AlPdSr (P$\bar{6}$2m) by DFT (PBEsol) -> elastic constant C33 109.7 GPa, elastic constant C44 35.94 GPa, Poisson's ratio (Hill average) 0.333, longitudinal speed of sound in a polycrystal 4.164 km/s, transverse speed of sound in a polycrystal 2.083 km/s, elastic Debye temperature 249.5 K
AlBaO$_4$Y (I4mm) by DFT (PBEsol) -> elastic constant C33 146.3 GPa, elastic constant C44 81.26 GPa, Poisson's ratio (Hill average) 0.248, longitudinal speed of sound in a polycrystal 6.203 km/s, transverse speed of sound in a polycrystal 3.589 km/s, elastic Debye temperature 504.4 K
KLaO$_2$ (P6$_3$/mmc), P = 10 GPa by r2SCAN meta-GGA -> elastic constant C33 142.0 GPa, elastic constant C44 37.56 GPa, Poisson's ratio (Hill average) 0.320, longitudinal speed of sound in a polycrystal 5.781 km/s, transverse speed of sound in a polycrystal 2.972 km/s, elastic Debye temperature 388.3 K
FeIrSi$_2$Y (I$\bar{4}$m2) by DFT (PBEsol) -> elastic constant C33 280.7 GPa, elastic constant C44 103.5 GPa, Poisson's ratio (Hill average) 0.256, longitudinal speed of sound in a polycrystal 6.006 km/s, transverse speed of sound in a polycrystal 3.438 km/s, elastic Debye temperature 457.1 K
CuLa$_3$S$_7$Sn (P6$_3$) by DFT (PBEsol) -> elastic constant C33 83.30 GPa, elastic constant C44 33.48 GPa, Poisson's ratio (Hill average) 0.283, longitudinal speed of sound in a polycrystal 4.558 km/s, transverse speed of sound in a polycrystal 2.508 km/s, elastic Debye temperature 294.6 K
Bi$_2$P$_2$ScTi$_3$ (P3m1) by DFT-LDA -> elastic constant C33 163.9 GPa, elastic constant C44 97.73 GPa, Poisson's ratio (Hill average) 0.324, longitudinal speed of sound in a polycrystal 4.758 km/s, transverse speed of sound in a polycrystal 2.428 km/s, elastic Debye temperature 306.1 K
ordered In$_{0.25}$Al$_{0.75}$Sb$_{0.25}$As$_{0.75}$ (P3m1), in the unit cell of GaAl$_3$SbAs$_3$ by DFT (PBEsol) -> elastic constant C33 146.5 GPa, elastic constant C44 24.07 GPa, Poisson's ratio (Hill average) 0.325, longitudinal speed of sound in a polycrystal 5.068 km/s, transverse speed of sound in a polycrystal 2.580 km/s, elastic Debye temperature 296.7 K
Ga$_2$MgY$_3$ (P4/mmm) by r2SCAN meta-GGA -> elastic constant C33 78.83 GPa, elastic constant C44 54.87 GPa, Poisson's ratio (Hill average) 0.250, longitudinal speed of sound in a polycrystal 4.655 km/s, transverse speed of sound in a polycrystal 2.688 km/s, elastic Debye temperature 307.3 K
ordered WS$_{1.75}$Te$_{0.25}$ (P3m1) by rVV10 -> elastic constant C33 57.49 GPa, elastic constant C44 14.44 GPa, Poisson's ratio (Hill average) 0.231
Ir$_2$Mo$_3$Ni (P$\bar{6}$m2) by DFT (PBEsol) -> elastic constant C33 530.0 GPa, elastic constant C44 140.9 GPa, Poisson's ratio (Hill average) 0.325, longitudinal speed of sound in a polycrystal 5.667 km/s, transverse speed of sound in a polycrystal 2.886 km/s, elastic Debye temperature 398.9 K
P$_2$Ti$_2$W (P4/mbm) by DFT (PBEsol) -> elastic constant C33 287.0 GPa, elastic constant C44 129.6 GPa, Poisson's ratio (Hill average) 0.262, longitudinal speed of sound in a polycrystal 6.515 km/s, transverse speed of sound in a polycrystal 3.701 km/s, elastic Debye temperature 511.2 K
Nb$_5$W$_2$ (R$\bar{3}$m), in the unit cell of V$_5$W$_2$ by r2SCAN meta-GGA -> elastic constant C33 626.4 GPa, elastic constant C44 136.0 GPa, Poisson's ratio (Hill average) 0.380, longitudinal speed of sound in a polycrystal 6.502 km/s, transverse speed of sound in a polycrystal 2.858 km/s, elastic Debye temperature 398.8 K